Computed values

Formula, Space group, Case, Functional, Remark, Result
pair of neutral C and Ir atoms in vacuum, -, "zero of energy at infinitely separated atoms, lowest electronic state obtained", scalar-relativistic CCSD(T), not checked against measurements, pair potential V(r) at r = 0.2 Å 7284.4 eV; pair potential V(r) at r = 0.25 Å 4468.0 eV; pair potential V(r) at r = 0.3 Å 2920.9 eV; pair potential V(r) at r = 0.35 Å 1967.8 eV; pair potential V(r) at r = 0.4 Å 1360.7 eV; pair potential V(r) at r = 0.45 Å 967.6 eV
ordered Ge0.25Si0.75, P-4m2, "H dopant on a Ge site, chemically ordered alloy", DD-RSH-CAM, -, "minimum H–Si interatomic distance in charge state 0 1.48 Å; H off-site displacement, q = 0 1.03 Å; minimum H–Si interatomic distance in charge state -1 1.49 Å; H off-site displacement, q = -1 1.05 Å"
elementary step CNH* → NH* + C* over Rh(111) in the presence of 4.0 preadsorbed C* per nm², -, A = 1.01 nm², harmonic transition-state theory on optB88-vdW//rev-vdW-DF2, "the same calculation in rev-vdW-DF2 missed its lab check on clean surfaces' barriers; the barrier may be too high, as the path starts above the reactants' lowest state; the layer rearranges into a higher form than its reference, and a lower one may exist", log10 of the forward rate coefficient in s⁻¹ at 200 °C -9.5; log10 of the forward rate coefficient in s⁻¹ at 300 °C -5.8; log10 of the forward rate coefficient in s⁻¹ at 400 °C -3.2
aqueous oxidation of the Si-Si bond of Si(OSiH3)3-SiH3 (a cluster model of silicon under its native oxide) by H2O2, -, "3 additional explicit water molecules, 1 M etchant, single-step oxidation", r2SCAN-D4/SMD//B3LYP-D4, this method missed its lab check, "ΔG of the reactant complex vs. separated reactants (25 °C) 36.1 kJ mol⁻¹; Gibbs energy of the transition state relative to the separated reactants (2 Si-O bonds form, Si-Si breaks, O-O breaks and 4 H transfers, 25 °C) 58.2 kJ/mol; Gibbs free energy of the product complex relative to the separated reactants at 25 °C -505.6 kJ mol⁻¹"
"dried amorphous SiO2, with strained, exposed Si and 1.4 free OH per nm²", -, "reaction [C6H6N]* + Ru(tmm)(CO)3 → [C6H6N]Ru(tmm)(CO)2* + CO (Ru(tmm)(CO)3 = tricarbonyl(trimethylenemethane)ruthenium) at a full inhibitor layer of aniline (bound by aniline → C6H6N* + H*; 1.4 per nm²), less one molecule per cell,, 1.45 nm² cell", r2SCAN+rVV10, not checked against measurements; an unconfirmed saddle; one patch of a glass that a learned potential made; the slab has a lower form, TS energy relative to separated reactants 1.43 eV; surface reaction barrier starting from the adsorbed state 2.10 eV
MoO2I(ads) → MoO2(ads) + I(ads) on Si-terminated Mo3Si(110), -, -, rev-vdW-DF2, this method puts whole depositions too far uphill, energy of reaction with all species adsorbed separately -0.02 eV
amorphous InGaZnO4 of low density (5.53 g/cm³), -, "Zn atom (with a share of the trapped electrons; neighbours O at 1.84, 2.06 and 2.11 Å; nearest metal In at 2.43 Å; 3.86 Å from the defect) at an O vacancy holding one H (charge -1; as H on metal; the missing O was bonded to 3 In and 1 Ga; nearest metals Ga at 1.9 Å, In at 2.6 Å, In at 2.7 Å, In at 3.1 Å and Ga at 3.2 Å)", DFT (r2SCAN), "a learned potential made the glass; metals trap two of the electrons, and in HSE06 such forms are almost never as stable as charge +1; includes a lasting rearrangement of the glass", "change in atomic-sphere s occupancy Δn_s (same atom, with the defect minus without) 0.11"
gaseous CoH(CH3O)(CO)2(NO), -, -, r2SCAN-D4//ωB97X-D3(BJ), "spin-contaminated; a species has a lower, rearranged form", spin-state energy of the triplet with respect to the singlet 48.3 kJ mol⁻¹
gaseous ZnCl(NMe2)⁺, -, "doublet, cation of: chloro(dimethylamido)zinc", ωB97X-D3(BJ), -, R_Zn–Cl 2.047 Å; R_Zn–N 1.915 Å; ∠Cl–Zn–N 180 deg
InAs, F-43m, "under uniaxial tension along [100], all other stress components relaxed", DFT-PBEsol, the same calculation in r2SCAN missed its lab check, "theoretical tensile strength, taken at the first true-stress peak 13.3 GPa"
bare monoclinic WO3(001), -, "ordered monolayer of the phosphonic acid C8H19O3P (R-PO(OH)2 → RPO3H* + H*, R = octyl, H* on a surface anion), 3.69 molecules per nm², 2 per cell", rev-vdW-DF2, "this kind of calculation missed its lab check; such changes were mostly too negative; protons moved, so the layer isn't quite the equation's product", Φ_coated − Φ_uncoated (step in E_vac at zero band bending) -2.05 eV
adsorbed SiFI3 on the Mo–Si-terminated t-MoSi2(110) surface (t = tetragonal), -, -, detailed balance with unit sticking on optB88-vdW//rev-vdW-DF2, the same calculation in rev-vdW-DF2 missed its lab check on binding energies, base-10 logarithm of the desorption rate constant in s⁻¹ at 200 °C -15.3; base-10 logarithm of the desorption rate constant in s⁻¹ at 300 °C -9.6; base-10 logarithm of the desorption rate constant in s⁻¹ at 400 °C -5.7